DFT-HSE06 gives a Mg substitutional on Ga paired with a Cd substitutional on Ga (Mg(Ga)–Cd(Ga)) in zinc-blende GaP (F4̄3m) (charge -1, spin 1/2, about Cs symmetry, nucleus: P with 3 Ga at 2.33 to 2.35 Å and 1 Mg at 2.48 Å, 3.89 Å from the atom with the most spin) (remark: the isotropic part lacks core polarization) a smallest-magnitude principal value of the ³¹P hyperfine tensor of 17.2 MHz, a middle principal phosphorus-31 HFC value by magnitude of 18.5 MHz and a ³¹P A-tensor principal component of greatest magnitude of 110 MHz.